compound; symmetry; system; theory; remark; result
HgZnS2; R3m; (11-20) surface, 5.9 Å film; r²SCAN; -; electron affinity 4.17 eV
Br₂Cd₂InS₄Sb; Cm; -; GGA-PBE; -; "density 4.458 g/cm³; mean distance to the nearest neighbour 2.609 Å; lattice constant a 14.97 Å; lattice constant b 3.946 Å; lattice constant c 9.858 Å; β of the conventional cell 106.6 °"
BiSb₃Te₆; Cm; nanosheet, 1L; PET-MAD-S 1.6+D3(BJ) (machine-learned potential); -; cleavage energy 0.35 J/m2
NiPdSi₄; R-3m; -; GGA-PBEsol; -; volume 14.5 Å³/atom
CdCl2-type CdBr2; R-3m; sheet, 1 layer; PBE+D3; -; formation energy -0.99 eV/atom
AlBN₂; P3m1; Va_Al× defect, 36-atom supercell at -1% (0001) epitaxial strain; GGA-PBE; -; "net spin moment of the cell 3 μB; largest spin moment on one atom 0.690 μB"
Hf2Nb3; Fmmm; (010) surface, 9.8 Å film; GGA-PBEsol; doubtful: it includes the strain energy of another functional's geometry; surface energy 2.01 J/m2
VOCl; Pmmn; sheet, 2 layers; LDA; -; work function 5.39 eV